Computed values

PBEsol+DMFT gives orthorhombic calcium molybdenum copper nitride Ca2MoCuN2 (Pmmm) a largest screened d-shell local moment in the paramagnetic phase of 2.092 μB and a largest unscreened (instantaneous) d-shell local moment of 2.611 μB.
PBEsol+DMFT gives monoclinic Ta2PdAuAl2 intermetallic (C2/m) a largest screened d-shell local moment in the paramagnetic phase of 0.038 μB, a largest unscreened (instantaneous) d-shell local moment of 0.781 μB and an effective mass enhancement of 1.009.
PBEsol+DMFT gives trigonal TiMoS3Te (P3m1) a largest screened d-shell local moment in the paramagnetic phase of 0.136 μB, a largest unscreened (instantaneous) d-shell local moment of 1.765 μB and an effective mass enhancement of 1.111.
PBEsol+DMFT gives orthorhombic manganese zinc gallium silicide Mn4Zn3GaSi4 (Amm2) a largest screened d-shell local moment in the paramagnetic phase of 2.039 μB and a largest unscreened (instantaneous) d-shell local moment of 2.614 μB.
PBEsol+DMFT gives monoclinic Sn2Mn2S3Te (Pm) a largest screened d-shell local moment in the paramagnetic phase of 4.721 μB and a largest unscreened (instantaneous) d-shell local moment of 4.751 μB.
PBEsol+DMFT gives L12 MnNi3 (+0.8% biaxial strain parallel to (001)) a largest screened d-shell local moment in the paramagnetic phase of 3.453 μB and a largest unscreened (instantaneous) d-shell local moment of 3.631 μB.
PBEsol+DMFT gives tetragonal CaPdCuGa2 intermetallic (I-4m2) a largest screened d-shell local moment in the paramagnetic phase of 0.019 μB, a largest unscreened (instantaneous) d-shell local moment of 0.672 μB and an effective mass enhancement of 1.004.
PBEsol+DMFT gives Y3Rh2Ag (P4/mmm) a largest screened d-shell local moment in the paramagnetic phase of 0.072 μB, a largest unscreened (instantaneous) d-shell local moment of 1.197 μB and an effective mass enhancement of 1.059.
PBEsol+DMFT gives tetragonal calcium iron silicide CaFe2Si2 (I4/mmm) (+1% axial strain in the [100] direction) a largest screened d-shell local moment in the paramagnetic phase of 1.168 μB, a largest unscreened (instantaneous) d-shell local moment of 2.021 μB and an effective mass enhancement of 2.571.
PBEsol+DMFT gives B2 MnPd (Pm-3m) (+3.6% shear strain between [110] and [001]) (remark: not the ground state) a largest screened d-shell local moment in the paramagnetic phase of 3.976 μB and a largest unscreened (instantaneous) d-shell local moment of 4.053 μB.
PBEsol+DMFT predicts that orthorhombic LaRhGa3 intermetallic (Fmm2) has a largest screened d-shell local moment in the paramagnetic phase of 0.055 μB, a largest unscreened (instantaneous) d-shell local moment of 1.163 μB and an effective mass enhancement of 1.031.
PBEsol+DMFT predicts that monoclinic Ta2Nb4CN2 (C2) has a largest screened d-shell local moment in the paramagnetic phase of 0.055 μB, a largest unscreened (instantaneous) d-shell local moment of 1.682 μB and an effective mass enhancement of 1.062.
PBEsol+DMFT predicts that orthorhombic NbRuPdCu intermetallic (Pmmm) has a largest screened d-shell local moment in the paramagnetic phase of 0.089 μB, a largest unscreened (instantaneous) d-shell local moment of 1.721 μB and an effective mass enhancement of 1.097.
PBEsol+DMFT predicts that orthorhombic nickel trialuminide (NiAl3) (Pmmm) has a largest screened d-shell local moment in the paramagnetic phase of 0.052 μB, a largest unscreened (instantaneous) d-shell local moment of 0.979 μB and an effective mass enhancement of 1.099.
PBEsol+DMFT gives HfTiIn (P4/nmm) a largest screened d-shell local moment in the paramagnetic phase of 0.249 μB, a largest unscreened (instantaneous) d-shell local moment of 1.651 μB and an effective mass enhancement of 1.156.
PBEsol+DMFT gives CaF2-type nickel disilicide (+1% axial strain in the [110] direction) a largest screened d-shell local moment in the paramagnetic phase of 0.040 μB, a largest unscreened (instantaneous) d-shell local moment of 0.974 μB and an effective mass enhancement of 1.062.